Simulation summary

We ran LDA on HfO$_2$ (polar orthorhombic, No. 29) doped with Ta on 3.12% of cation sites and N on 1.56% of anion sites (zero stress, single Hf$_{31}$TaO$_{63}$N SQS, single domain, axis 1 ∥ long axis, axis 3 ∥ P (fluorite reference)) (remark: not checked against measurements) and found that its C44 is 96 GPa, its C55 is 102 GPa and its C66 is 144 GPa.
When Mg-Mo co-doped wurtzite AlN with 12.5% Mg and 4.17% Mo on the cation sites (zero stress, single Al$_{40}$Mg$_6$Mo$_2$N$_{48}$ SQS, homogeneous polarization switching via the nonpolar h-BN-like phase) is calculated with r2SCAN+rVV10 (remark: this method missed its lab check; real films switch at far lower fields), the theoretical intrinsic coercivity from the steepest slope of the polarization-reversal path, forward is 20.0 MV/cm and the E$_c$,int from the path's maximum slope, backward direction is 20.8 MV/cm.
We ran rev-vdW-DF2 on r2SCAN+rVV10 geometries on free-standing monolayer 1T-PtSe$_2$ with one Pt vacancy and one adsorbed Au atom (remark: the same calculation in r2SCAN+rVV10 missed its lab check; a much deeper state that heals the lattice may be missing; a lower state that displaces an atom of the sheet isn't counted) and found that its binding energy at the most stable site, relative to the free atom (positive = bound) is 2.82 eV and its relative energy of the deepest site (zero: adatom on pristine sheet) is -1.43 eV.
We ran HSE06 on a Hf atom (bonded to 1 H at 2.00 Å and 7 O at 2.06 to 2.31 Å; bonded to the added H; 4.1 Å into the monoclinic HfO2 from the interface) at interstitial H (charge -1; 4.5 Å into the monoclinic HfO2 from the interface) in a stack of monoclinic HfO2(001) on amorphous SiO2 (remark: one small model of the interface) and found that its ground-state Hf partial charge from intrinsic atomic orbitals is 1.44 e.
When Cu at the (20-21)[1-210] symmetric tilt grain boundary in hcp Ru (substituting for Ru, 1.39 solute atoms per nm²) is calculated with r2SCAN, the closest Cu-Ru approach is 2.68 Å, the Q$_{Bader}$ of solute Cu is 0.09 e and the segregation-induced normal expansion of the grain boundary, relative to the undecorated boundary is 0.00 Å.
When an In atom (bonded to 5 O; 2.96 Å from the defect) at interstitial H (charge -1; as H on metal; nearest metals Zn at 1.6 Å, Ga at 1.8 Å, In at 3.0 Å, In at 3.2 Å and Zn at 3.3 Å) in amorphous 2:1:1 indium-gallium-zinc oxide is calculated with r2SCAN (remark: not checked against measurements; a learned potential made the glass; usually not the lowest form at this charge; without the cell's charged background, about 0.2 eV higher per unit of positive charge; with the core hole its sign may differ), the initial-state In 1s binding energy relative to the average for indium in the defect-free film is -0.23 eV and the change in the atom's initial-state In 1s binding energy on introducing the defect is 0.08 eV.
When the reaction O-H* + Ru(acac)3 → O-Ru(acac)2* + Hacac (Ru(acac)3 = tris(acetylacetonato)ruthenium) on amorphous WO$_3$, OH coverage 4.1 nm⁻² (native WOx model) (A = 1.46 nm² per cell) is calculated with r2SCAN+rVV10 (remark: this method missed its lab check on barriers; a higher saddle may lie on the way; an unconfirmed saddle; one patch of a glass that a learned potential made), the transition-state energy relative to the adsorbed state is 0.69 eV and the transition-state energy relative to the separated reactants is -0.79 eV.
We ran r2SCAN+rVV10 on the ligand transfer F* + CCl4 → Cl* + CFCl3, which hands Cl to a top Al atom (originally bonded to 6 F) on α-AlF3(01-12) at its sixfold site (1.92 nm² cell) (remark: this method missed its lab check on barriers; a higher saddle may lie on the way; the barrier may be largely the molecule's release from another site; the saddle may be that of another motion) and found that its intrinsic barrier from the adsorbed state is 0.85 eV, its transition-state energy relative to the separated reactants is 0.15 eV, its reverse activation energy from an intermediate is 0.89 eV and its overall activation barrier including product desorption (maximum energy increase from any state to a subsequent one) is 0.85 eV.